## H-covered GaN(0001), reaction GaCl(g) → GaCl* (adsorption of a growth species), H on three top atoms in four, 1.05 nm² cell
r²SCAN+rVV10 results
remark: not checked against measurements
E_ads (negative for exothermic adsorption): -1.85 eV

## gaseous Ru(CO)(CNMe), name: carbonyl(methyl isocyanide)ruthenium
ωB97M-V//ωB97X-D3(BJ) results
remark: a ground state's spin is unsure
S–T gap E_triplet − E_singlet (without ZPVE): -0.08 eV